- V3C (space group Pmmn): GGA-PBEsol electronic DOS in a window of about ±0.2 eV centered on the Fermi energy 0.604 states/eV per atom, total energy with respect to the Cmcm structure 50.07 meV per atom